First-principles data

Within PBEsol, the neutral Ge vacancy (V_Ge) (site 5 of 6) in ordered Sn0.25Ge0.75 [Pmn21] (32-atom cell, Sn-rich) (remark: doubtful: it includes the strain energy of another functional's geometry) is found to have a formation energy of 1.15 eV.
Within SevenNet-l3i5 (machine-learned potential), TaWCo6 [P-6m2] is found to have a shear modulus (Hill average) of 76.28 GPa, a Young's modulus (Hill average) of 210.4 GPa, an elastic constant C11 of 402.8 GPa, an elastic constant C12 of 249.4 GPa, an elastic constant C13 of 212.4 GPa and an elastic constant C33 of 453.4 GPa.
a Hf3ZrCN3(11-20) slab [R3m] (6.5 Å film) was studied in r2SCAN (remark: doubtful: it includes the strain energy of another functional's geometry), where its surface energy equals 3.15 J/m2.
Within r2SCAN, a Mn3Sn(0001) slab [P63/mmc] (4.2 Å film) (remark: doubtful) is found to have a work function of 4.25 eV.
Within PBE, a BaAg2SnS4(001) slab [I222] (8.3 Å film) is found to have an electron affinity of 4.00 eV.
A (101) slab of β-copper(I) tetraiodomercurate(II) (16.7 Å film) was studied in LDA (remark: doubtful: it includes the strain energy of another functional's geometry), where its surface energy equals 0.18 J/m2.
Within PBEsol, an ordered Ga0.8Al0.2P(11-20) slab [R3m] (5.8 Å film) is found to have an electron affinity of 5.13 eV.
a Hg2ZnS2Se(11-20) slab [P3m1] (8.3 Å film) was studied in HSE06+D4, where its calculated smallest direct gap equals 1.782 eV.
Within r2SCAN, a Sn3SeTe2(10-10) slab [P-3m1] (7.6 Å film) is found to have an electron affinity of 4.37 eV.
Within PBE, a N atom occupying an O lattice site (N_O) (6-fold site) in lanthanum oxide [P-3m1] (under -1% of biaxial strain in the (0001) plane, 1 in 18) (remark: doubtful: it includes the strain energy of another functional's geometry) is found to have a substitution energy of 5.08 eV.
A Ta atom occupying a Mo lattice site (Ta_Mo) (site 1 of 2) in Nb2W3Mo2 [Fmm2] (25% Ta) was studied in r2SCAN, where its density of states within about 0.4 eV of the Fermi level equals 0.560 states/eV per atom.
Within PBE, ScInAlN3 [P3m1] is found to have a hole mass (harmonic mean over directions) of 0.698 m_e.
an ordered PtGe0.5Si0.5(010) slab [Pmc21] (12.2 Å film) was studied in PET-MAD-S 1.6 (machine-learned potential), where its surface energy equals 1.78 J/m2.
A Se atom occupying a P lattice site (Se_P) in Zr2Ge2PCl [P4mm] (1 in 4) was studied in rSCAN (remark: doubtful: it includes the strain energy of another functional's geometry), where its substitution energy equals -0.71 eV.
a Sn2Si2Ge3C(010) slab [Cm] (9.7 Å film) was studied in PBEsol, where its work function equals 4.44 eV.
A Bi atom occupying a W lattice site (Bi_W) (next to 2 Mo and 6 W) in TaW5Mo2 [Pm] (1 in 20) was studied in PBEsol, where its substitution energy equals 3.20 eV.